First-principles data

At the r²SCAN level, the (11$\bar{2}$0) AgInTe$_{2}$ surface (R$\bar{3}$m) (8.4 Å film) (remark: doubtful: it includes the strain energy of another functional's geometry) shows a specific surface energy of 0.36 J m-2.